First-principles data

| Crystal | Space group | Case | Method | Remark | Result | measured |
|---|---|---|---|---|---|---|
| Mg2SnGeO6 | R3 | - | GW (G0W0 from PBEsol) | - | calculated direct band gap 4.145 eV | - |
| ZrS2 | P-3m1 | - | PBE+D3(BJ) | - | frequency of the lowest Γ-point optical mode (negative values denote imaginary frequencies) 158.9 cm⁻¹ | - |
| Ta$_2$Ti$_2$CN$_3$ | #25 | - | PET-MAD-S 1.6 (machine-learned potential) | - | modulus of rigidity (Hill average) 154.1 GPa; Hill Young's modulus E$_H$ 389.1 GPa; ν$_{VRH}$ 0.263; polycrystalline P-wave velocity 6.797 km/s; v$_t$ (polycrystal) 3.856 km/s; Debye temperature Θ$_D$ from the average sound velocity 587.6 K | - |
| Al4TeSe2S | - | sheet, +1% uniaxial strain in its plane, at right angles to a shortest lattice vector | PBEsol+D3 | doubtful | average electron effective mass 0.48 mₑ | - |
| pyrochlore Yb$_2$Ti$_2$O$_7$ | - | - | GGA-PBEsol | - | average high-frequency dielectric constant 6.014; long-wavelength index of refraction (isotropic average) 2.452; Δn (n$_e$ − n$_o$) 0.000 | - |
| InGa$_2$As$_2$Bi | #156 | - | PBEsol+D3(BJ) | - | calculated band gap E$_g$ 0.00 eV | - |
| InGa$_2$P$_3$ | #156 | - | GGA-PBEsol | - | mean atomic volume 21.8 Å^3/atom | - |
| IrCu | #221 | - | PET-OMat-S (machine-learned potential) | - | mean atomic volume 13.2 Å^3/atom | - |
| Ta$_5$NbN$_3$ | #8 | - | r²SCAN | - | average DOS within approximately ±0.2 eV of the Fermi level 0.336 states/eV per atom | - |
| SnBi$_2$Te$_4$ | - | 2D form | GGA-PBE | without LO-TO splitting | highest-frequency Γ mode without LO–TO splitting 138 cm⁻¹ | - |
| MoCoZn$_2$ | #123 | [001], [110] shear strain component = +2.25% | RPBE | - | magnetic moment 0.43 μB/atom | - |
| trigonal Al4S2SeTe | P3m1 | P = 3 GPa | r2SCAN+D3(BJ) | - | (V − V$_0$)/V$_0$ -7.542 % | - |
| wurtzite AlN | P63mc | -4.5% uniaxial strain along [11-20] | HSE06@PBE | - | calculated band gap E$_g$ 5.50 eV | unstrained AlN (wurtzite, P63mc): band gap = 6.2 eV (298 K) |
| MgZn4O5 | R3m | -1% biaxial strain in the (10-10) plane | rigid-ion Morse (force field) | - | strain energy 1.249 meV atom⁻¹; half-trace of the in-plane stress tensor (compression negative) -1.709 GPa | - |
| ScGe$_2$SbSe$_5$ | #156 | uniaxial strain ∥ [1$\bar{1}$00]: +3%, transverse dimensions constant | HSE | - | calculated band gap E$_g$ 1.01 eV | - |
| RbNaGeAs$_2$ | #46 | - | GGA-PBE | - | calculated density 3.325 g/cm³; mean nearest-neighbour distance 2.782 Å; cell length a 6.633 Å; lattice parameter b 6.637 Å; c lattice constant 15.02 Å; average Rb-site bond length (8 nearest neighbors) 3.641 Å | - |